DFT results

second transition state for Ta–O bond cleavage in TaO(OH)₂-OTaO(OH)₂ (Ta₂O₅ cluster model) by H₃PO₄ in aqueous solution, 3 further explicit waters, etchant at 1 mol/L, a path on which the metal first binds the new group; at this point: H transfer
functional: B3LYP-D4/C-PCM
Ta-O distance (bond to the leaving group): 2.035 Å
magnitude of the imaginary frequency: 898 cm-1

gas-phase protolytic ligand exchange between Ta(CH₃)₃Cl₂ and CH₃C(O)OH forming Ta(CH₃C(O)O)(CH₃)₂Cl₂ and CH₄
functional: ωB97X-D3(BJ)
Ta-O distance (new bond in the first product): 2.04 Å
Ta-O Mayer bond order (new bond in the first product): 1.10
Hirshfeld charge on the Ta in the first product: 0.70 e
H-C distance (new bond in the second product): 1.10 Å
H-C Mayer bond order (new bond in the second product): 1.00

gas-phase reaction Ta(OH)Br₄ + H₂O → Ta(OH)₂Br₃ + HBr
functional: ωB97X-D3(BJ)
Ta-O distance (new bond in the first product): 1.88 Å
Ta-O Mayer bond order (new bond in the first product): 1.25
Hirshfeld charge on the Ta in the first product: 0.64 e
H-Br distance (new bond in the second product): 1.42 Å
H-Br Mayer bond order (new bond in the second product): 0.99

gas-phase reaction Ta(CH₃O)₅ + N₂H₄ → Ta(NH₂NH)(CH₃O)₄ + CH₃OH
functional: ωB97X-D3(BJ)
Ta-O distance (reacting bond in the first reactant): 1.92 Å
Ta-O Mayer bond order (reacting bond in the first reactant): 1.05
Hirshfeld charge on the Ta in the first reactant: 0.87 e
H-N distance (reacting bond in the second reactant): 1.02 Å
H-N Mayer bond order (reacting bond in the second reactant): 0.99